Task: estimate the r2SCAN ΔSCF on r2SCAN+rVV10 geometries result for a surface O atom (bonded to H and Hf, and to C of the adsorbate; donating an H bond to O; 0.3 Å below the adsorbate-free surface's top heavy atom) beside intact adsorbed acetone on amorphous HfO₂ with 6.7 OH groups/nm² (at a coverage of 0.84/nm²) (remark: its lab check passed, but had no case like this; one small patch, and a learned potential made the glass; a bond of the surface opens).
Answer: core-level O 1s binding energy (from the vacuum level of the adsorbate-free surface, calibrated to one measured line) 537.47 eV, core-level O 1s binding-energy shift (relative to the substrate's own line) 3.12 eV, initial-state part of the O 1s shift (relative to the substrate's own line) 1.86 eV and final-state (screening) part of the O 1s shift (relative to the substrate's own line) 1.26 eV

Task: estimate the r2SCAN+rVV10//rev-vdW-DF2 result for the surface reaction Si₃H₈_ads → SiH₃SiHSiH₃_ads + H_ads on C54-type TiSi₂(131) terminated by both Si and Ti atoms (axis convention a < b < c) (remark: not checked against measurements).
Answer: reaction energy (each species adsorbed separately) -0.60 eV